Computed values

According to HSE06, an isolated sheet of UNI (remark: doubtful) has an electron affinity of 3.53 eV.
According to r2SCAN, pentaniobium trisilicide (Nb5Si3) (#140) (P = 12 GPa) has a density of states within about 0.4 eV of the Fermi level of 0.376 states/eV per atom.
According to rev-vdW-DF2, Lu3ZrAs4 (#65) has a calculated band gap of 0.00 eV.
At the TM level, GaAl4N2P3 (I-4m2) (+1% uniaxial strain along [001]) shows an energy relative to the unstrained cell of 0.370 meV/atom and a uniaxial stress, positive in tension of 0.759 GPa.